First-principles data

Crystal, Space group, Method, Volume [Å³ per atom]
Pt5SbTe3Se, R3m, DFT-r2SCAN, 22.5